hexagonal Sn3Y5 (P63/mcm, #193), no spin / r2SCAN+rVV10 / density 5.86 g/cm3 / E_coh per atom 4.90 eV/atom / Fermi-level density of states 0.528 per eV per atom